## SnGeS2 (space group P4/mmm, No. 123)
LDA results
ΔEf: -0.40 eV per atom

## ZrTiSn2S8, sheet, +2% biaxial strain in its plane
PBE results
remark: doubtful: the gap is so narrow that the bands may be inverted
CBM effective mass: 0.50 mₑ

## B1 PbSe
revPBE results
longitudinal wave speed cL in a polycrystal: 3.172 km/s
S-wave velocity of the polycrystalline material: 1.833 km/s
Debye temperature from elastic constants: 193.4 K
expt.: longitudinal speed of sound = 3200 m/s (300 K, ultrasonic pulse-echo), transverse speed of sound = 1750 m/s (300 K, ultrasonic pulse-echo), Debye temperature = 138 K (cubic, single crystal)

## NaAgCuF4 (space group Pc, No. 7), +2.25% shear strain between [010] and [001]
PBEsol+U results
remark: doubtful
CBM effective mass: 2.88 mₑ

## zinc-blende GaSb (space group F-43m), +1.5% biaxial strain in the (110) plane
r2SCAN+SOC results
E_strained − E_unstrained: 4.640 meV/atom
direction-averaged in-plane stress σip (positive for tension): 1.648 GPa

## InGaSTe (space group Fmmm), at 1 GPa
PBEsol results
V/N: 24.5 A^3/atom

## SrMgF4 (space group R-3m, No. 166)
PET-MAD-S 1.6 (machine-learned potential) results
remark: without LO-TO splitting
highest-frequency Γ mode without LO–TO splitting: 423 cm⁻¹

## Sn2NF (space group Pmn21, No. 31), -2% uniaxial strain along [100]
rev-vdW-DF2 results
V/N: 18.7 A^3/atom